Calculated properties

When Al(NMe2)3 adsorbed on α-quartz SiO2(0001) with 9.7 geminal silanols per nm² (coverage 0.70 × 10¹⁴ cm⁻², molecular state) is calculated with HSE06-D3//r2SCAN+rVV10 (remark: the same calculation in r2SCAN+rVV10 missed its lab check; counts from the monomer, though the vapour can be largely dimers; at best metastable, as a reacted form is lower in r2SCAN+rVV10), the adsorption energy, defined as E(adsorbate/surface) − E(surface) − E(free adsorbate) is -0.40 eV.

We ran ωB97M-V//r2SCAN+rVV10 on SiMe3(NHSiMe3) adsorbed on Si(100)-(2×1), with one H on each dimer atom (coverage 0.85 per nm², intact) (remark: not checked against measurements) and found that its adsorption energy, defined as E(adsorbate/surface) − E(surface) − E(free adsorbate) is -0.60 eV.

We ran r2SCAN+rVV10 on iPrOH adsorbed on amorphous Al2O3 with 7.2 OH per nm² (coverage 0.90 × 10¹⁴ cm⁻², molecular state) (remark: not checked against measurements; one small patch, and a learned potential made the glass; the surface is metastable, as it has a lower form) and found that its adsorption energy, defined as E(adsorbate/surface) − E(surface) − E(free adsorbate) is -1.24 eV.

We ran r2SCAN+rVV10//rev-vdW-DF2 on MoCl$_5$ adsorbed on NH-precovered Mo(110) with 5.3 NH per nm² (supercell area of 1.12 nm²) (remark: the same calculation in rev-vdW-DF2 missed its lab check on clean surfaces; the layer rearranges into a higher form than its reference, and a lower one may exist; an adsorbed state may be short-lived; it may split as it lands) and found that its energy of adsorption (negative = exothermic) is -6.40 eV and its weakening of adsorption relative to the clean surface (positive if weaker) is 0.55 eV.

When MoOCl$_4$ on fluorinated monoclinic HfO$_2$($\bar{1}$11) with 18.3 F/nm² (coverage 0.76 × 10¹⁴ cm⁻², molecular state) is calculated with rev-vdW-DF2//r2SCAN+rVV10 (remark: not checked against measurements; the surface is metastable, as it has a lower form), the adsorption energy, defined as E(adsorbate/surface) − E(surface) − E(free adsorbate) is -0.56 eV.

When Si(CH$_3$)$_3$(OH) on the (0001) surface of ruthenium is calculated with RPBE//rev-vdW-DF2 (remark: the same calculation in rev-vdW-DF2 missed its lab check), the energy of adsorption (negative = exothermic) is 0.08 eV and the reaction energy of formation from gaseous CH$_4$, SiH$_4$, H$_2$O and H$_2$ is 0.40 eV.